Within HSE06 hybrid DFT, Sc-doped wurtzite AlN with Sc on 33.3% of cation sites, filling adjacent (0001) planes one after another (Al32Sc16N48 cell at its equilibrium lattice parameters) (remark: the same calculation in r2SCAN+rVV10 missed its lab check) is found to have an optical dielectric constant normal to the c-axis of 4.81 and an ε_∞,∥ of 4.83. wurtzite GaN doped with 33.3% Lu on the cation sites ((0001) film, +3% epitaxial strain, one Ga32Lu16N48 SQS supercell) was studied in DFT (PBEsol) (remark: the same calculation in r2SCAN+rVV10 missed its lab check), where its optical dielectric constant normal to the c-axis equals 6.52 and its ε_∞,∥ equals 6.73. Within DFT (PBEsol), wurtzite GaN co-doped with Be (8.33% of cation sites) and Ti (8.33% of cation sites) (unstressed, disorder represented by a single Ga40Be4Ti4N48 quasirandom cell) (remark: the same calculation in r2SCAN+rVV10 missed its lab check) is found to have an optical dielectric constant normal to the c-axis of 6.15 and an ε_∞,∥ of 6.46. Within DFT-LDA, wurtzite GaN doped with 16.7% In on the cation sites ((0001) film, +2% epitaxial strain, one Ga40In8N48 SQS supercell) (remark: the same calculation in r2SCAN+rVV10 missed its lab check) is found to have an optical dielectric constant normal to the c-axis of 6.27 and an ε_∞,∥ of 6.31. wurtzite Al0.83Sc0.17N with Gd on 2.08% of the cation sites (stress-free, one quasi-random Al39Sc8GdN48 cell) was studied in DFT (PBEsol) (remark: the same calculation in r2SCAN+rVV10 missed its lab check), where its optical dielectric constant normal to the c-axis equals 5.09 and its ε_∞,∥ equals 5.32. Within r2SCAN meta-GGA, wurtzite AlN doped with 16.7% La on the cation sites (unstressed, disorder represented by a single Al40La8N48 quasirandom cell) (remark: the same calculation in r2SCAN+rVV10 missed its lab check) is found to have an optical dielectric constant normal to the c-axis of 5.10 and an ε_∞,∥ of 5.22. wurtzite ZnO with Cd on 8.33% of the cation sites (stress-free, one quasi-random Zn44Cd4O48 cell) was studied in DFT (PBEsol) (remark: the same calculation in r2SCAN+rVV10 missed its lab check; the gap is narrow, which makes responses unsure), where its optical dielectric constant normal to the c-axis equals 5.68 and its ε_∞,∥ equals 5.68. wurtzite GaN with Y on 8.33% of the cation sites ((0001) film at +1% biaxial strain, one quasi-random Ga44Y4N48 cell) was studied in r2SCAN meta-GGA (remark: the same calculation in r2SCAN+rVV10 missed its lab check), where its optical dielectric constant normal to the c-axis equals 5.65 and its ε_∞,∥ equals 5.73. wurtzite Al0.75Sc0.25N with silicon substituted on 6.25% of cation sites and a compensating cation-vacancy concentration of 2.08% of cation sites ((0001) film, +1% epitaxial strain, one Al32Sc12Si3N48 SQS supercell) was studied in DFT (PBEsol) (remark: the same calculation in r2SCAN+rVV10 missed its lab check), where its optical dielectric constant normal to the c-axis equals 5.24 and its ε_∞,∥ equals 5.52. wurtzite GaN doped with 8.33% La on the cation sites ((0001) film, +3% epitaxial strain, one Ga44La4N48 SQS supercell) was studied in DFT (PBEsol) (remark: the same calculation in r2SCAN+rVV10 missed its lab check), where its optical dielectric constant normal to the c-axis equals 6.67 and its ε_∞,∥ equals 6.62. wurtzite GaN with Sc on 58.3% of the cation sites (stress-free, one quasi-random Sc28Ga20N48 cell) was studied in r2SCAN meta-GGA (remark: the same calculation in r2SCAN+rVV10 missed its lab check), where its optical dielectric constant normal to the c-axis equals 5.98 and its ε_∞,∥ equals 6.27. wurtzite GaN doped with 8.33% Lu on the cation sites ((0001) film, +1% epitaxial strain, one Ga44Lu4N48 SQS supercell) was studied in DFT (PBEsol) (remark: the same calculation in r2SCAN+rVV10 missed its lab check), where its optical dielectric constant normal to the c-axis equals 6.09 and its ε_∞,∥ equals 6.22. Y-doped wurtzite AlN with Y on 25% of cation sites, filling adjacent (0001) planes one after another (Al36Y12N48 cell at its equilibrium lattice parameters) was studied in r2SCAN meta-GGA (remark: the same calculation in r2SCAN+rVV10 missed its lab check; the cell is held, and may deform if free), where its optical dielectric constant normal to the c-axis equals 5.37 and its ε_∞,∥ equals 4.93. Within HSE06 hybrid DFT, B4-type AlN with 25% of its cation sites occupied by B, columnar dopant ordering along the c axis (Al36B12N48 cell at its equilibrium lattice parameters) (remark: the same calculation in r2SCAN+rVV10 missed its lab check) is found to have an optical dielectric constant normal to the c-axis of 4.31 and an ε_∞,∥ of 4.47. wurtzite AlN co-doped with Mg (16.7% of cation sites) and Hf (16.7% of cation sites) ((0001) film, -2% epitaxial strain, one Al32Mg8Hf8N48 SQS supercell) was studied in DFT (PBEsol) (remark: the same calculation in r2SCAN+rVV10 missed its lab check), where its optical dielectric constant normal to the c-axis equals 5.20 and its ε_∞,∥ equals 5.49. wurtzite AlN co-doped with Mg (25% of cation sites) and Ta (12.5% of cation sites) (unstressed, disorder represented by a single Al30Mg12Ta6N48 quasirandom cell) was studied in HSE06 hybrid DFT (remark: the same calculation in r2SCAN+rVV10 missed its lab check), where its optical dielectric constant normal to the c-axis equals 4.58 and its ε_∞,∥ equals 4.87. wurtzite Al0.75Sc0.25N doped with 8.33% B on the cation sites ((0001) film, +2% epitaxial strain, one Al32Sc12B4N48 SQS supercell) was studied in DFT (PBEsol) (remark: the same calculation in r2SCAN+rVV10 missed its lab check), where its optical dielectric constant normal to the c-axis equals 5.38 and its ε_∞,∥ equals 5.63. wurtzite AlN co-doped with Mg (16.7% of cation sites) and Zr (16.7% of cation sites) ((0001) film, -1% epitaxial strain, one Al32Mg8Zr8N48 SQS supercell) was studied in r2SCAN meta-GGA (remark: the same calculation in r2SCAN+rVV10 missed its lab check), where its optical dielectric constant normal to the c-axis equals 4.90 and its ε_∞,∥ equals 5.11. Within r2SCAN meta-GGA, wurtzite ZnO doped with 25% Be on the cation sites ((0001) film, +3% epitaxial strain, one Zn36Be12O48 SQS supercell) (remark: the same calculation in r2SCAN+rVV10 missed its lab check) is found to have an optical dielectric constant normal to the c-axis of 3.90 and an ε_∞,∥ of 3.92. Within DFT (PBEsol), wurtzite Al0.75Sc0.25N with Zr on 18.8% of the cation sites and compensating vacancies on 6.25% of the cation sites (stress-free, one quasi-random Al24Sc12Zr9N48 cell) (remark: the same calculation in r2SCAN+rVV10 missed its lab check) is found to have an optical dielectric constant normal to the c-axis of 6.13 and an ε_∞,∥ of 6.68. Within DFT (PBEsol), wurtzite GaN co-doped with Mg (8.33% of cation sites) and Si (8.33% of cation sites) ((0001) film, -2% epitaxial strain, one Ga40Mg4Si4N48 SQS supercell) (remark: the same calculation in r2SCAN+rVV10 missed its lab check) is found to have an optical dielectric constant normal to the c-axis of 5.52 and an ε_∞,∥ of 5.86. Within DFT-LDA, wurtzite GaN with Lu on 16.7% of the cation sites ((0001) film at +3% biaxial strain, one quasi-random Ga40Lu8N48 cell) (remark: the same calculation in r2SCAN+rVV10 missed its lab check) is found to have an optical dielectric constant normal to the c-axis of 6.21 and an ε_∞,∥ of 6.26. wurtzite GaN co-doped with Ca (12.5% of cation sites) and Si (12.5% of cation sites) (unstressed, disorder represented by a single Ga36Ca6Si6N48 quasirandom cell) was studied in r2SCAN meta-GGA (remark: the same calculation in r2SCAN+rVV10 missed its lab check), where its optical dielectric constant normal to the c-axis equals 5.35 and its ε_∞,∥ equals 5.45. Within r²SCAN+rVV10, wurtzite AlN co-doped with Ca (33.3% of cation sites) and Ta (16.7% of cation sites) (unstressed, disorder represented by a single Al24Ca16Ta8N48 quasirandom cell) (remark: this method missed its lab check) is found to have an optical dielectric constant normal to the c-axis of 5.31 and an ε_∞,∥ of 5.56. wurtzite AlN with Mg on 12.5% of the cation sites and W on 4.17% of the cation sites (stress-free, one quasi-random Al40Mg6W2N48 cell) was studied in DFT-LDA (remark: the same calculation in r2SCAN+rVV10 missed its lab check), where its optical dielectric constant normal to the c-axis equals 4.86 and its ε_∞,∥ equals 5.32. wurtzite Al0.75Sc0.25N with hafnium substituted on 6.25% of cation sites and a compensating cation-vacancy concentration of 2.08% of cation sites (unstressed, disorder represented by a single Al32Sc12Hf3N48 quasirandom cell) was studied in DFT (PBEsol) (remark: the same calculation in r2SCAN+rVV10 missed its lab check), where its optical dielectric constant normal to the c-axis equals 5.43 and its ε_∞,∥ equals 5.81. wurtzite Al0.67Sc0.33N doped with 16.7% La on the cation sites (unstressed, disorder represented by a single Al24Sc16La8N48 quasirandom cell) was studied in r²SCAN+rVV10 (remark: this method missed its lab check), where its optical dielectric constant normal to the c-axis equals 5.84 and its ε_∞,∥ equals 5.95. wurtzite ZnO co-doped with Na (8.33% of cation sites) and In (8.33% of cation sites) (unstressed, disorder represented by a single Zn40Na4In4O48 quasirandom cell) was studied in DFT-LDA (remark: the same calculation in r2SCAN+rVV10 missed its lab check; the gap is narrow, which makes responses unsure), where its optical dielectric constant normal to the c-axis equals 5.47 and its ε_∞,∥ equals 5.45. wurtzite AlN doped with 8.33% Lu on the cation sites ((0001) film, -1% epitaxial strain, one Al44Lu4N48 SQS supercell) was studied in DFT (PBEsol) (remark: the same calculation in r2SCAN+rVV10 missed its lab check), where its optical dielectric constant normal to the c-axis equals 4.78 and its ε_∞,∥ equals 5.02. wurtzite AlN with hafnium substituted on 6.25% of cation sites and a compensating cation-vacancy concentration of 2.08% of cation sites ((0001) film, -2% epitaxial strain, one Al44Hf3N48 SQS supercell) was studied in r²SCAN+rVV10 (remark: this method missed its lab check), where its optical dielectric constant normal to the c-axis equals 4.37 and its ε_∞,∥ equals 4.60. Within r2SCAN meta-GGA, wurtzite GaN with Sc on 16.7% of the cation sites, with the dopants filling whole columns along c (stress-free, Ga40Sc8N48 cell) (remark: the same calculation in r2SCAN+rVV10 missed its lab check) is found to have an optical dielectric constant normal to the c-axis of 5.58 and an ε_∞,∥ of 5.69. wurtzite AlN co-doped with Be (8.33% of cation sites) and Sn (8.33% of cation sites) (unstressed, disorder represented by a single Al40Be4Sn4N48 quasirandom cell) was studied in r²SCAN+rVV10 (remark: this method missed its lab check), where its optical dielectric constant normal to the c-axis equals 4.47 and its ε_∞,∥ equals 4.73.